1. Pr₄NS₃Cl₃ (21-30) surface in P6₃mc, no. 186, outermost layer Cl (out of SCl), subsurface SCl (out of PrNSCl), a half-occupied layer of Pr, a half-occupied layer of Pr, SCl, a half-occupied layer of Pr, PrN (out of PrNSCl), S (out of SCl) and SCl, from the bulk band edges: HSE06 hybrid DFT (remark: 4f levels left out) electron affinity 2.42 eV
2. AgNb₃O₈ (011) surface in Ibam, no. 72, outermost layer O, subsurface O, from the bulk band edges: r2SCAN meta-GGA electron affinity 5.57 eV
3. 2H-copper indium oxide (10-11) surface, outermost layer a half-occupied layer of In, subsurface O, from the bulk band edges: r2SCAN meta-GGA electron affinity 4.21 eV
4. K₃NaP₂O₆F₂ (0001) surface in P-3m1, no. 164, outermost layer a half-occupied layer of K, subsurface F, from the bulk band edges: r2SCAN meta-GGA electron affinity -0.32 eV
5. FePdTeO6 in P42nm, (101) surface, ending in O over Pd, from the bulk band edges: HSE06 hybrid DFT electron affinity 4.80 eV
6. Ba2GeSb4S10 in P42/mbc, (001) surface, ending in 2 S over Sb4S2, from the bulk band edges: HSE06 hybrid DFT electron affinity 4.16 eV
7. barium acetylide (BaC₂) in C2/c, no. 15, (31-1) surface plane, outermost layer BaC₂, subsurface BaC₂, from the bulk band edges: r2SCAN meta-GGA electron affinity 2.28 eV
8. ordered Mg₀.₇₅Zn₀.₂₅O (110) surface in P-43m, no. 215, outermost layer Mg₂O₂, subsurface MgZnO₂, from the bulk band edges: r2SCAN meta-GGA electron affinity 2.51 eV
9. double perovskite Ca₂MnWO₆ (10-1) surface, outermost layer O, subsurface O, O and Ca, from the bulk band edges: r²SCAN+U electron affinity 3.22 eV
10. CsAuTe (011) surface in Pmma, no. 51, outermost layer Te, subsurface Cs, from the bulk band edges: HSE06 hybrid DFT electron affinity 2.65 eV
11. Cu₂ZnGeTeS₃ (010) surface in Cm, no. 8, outermost layer S, subsurface Cu, from the bulk band edges: HSE06 hybrid DFT electron affinity 4.68 eV
12. β-iron tetraphosphide (010) surface in C2/c, no. 15, outermost layer FeP₂, subsurface 2 P, from the bulk band edges: HSE06 hybrid DFT electron affinity 3.94 eV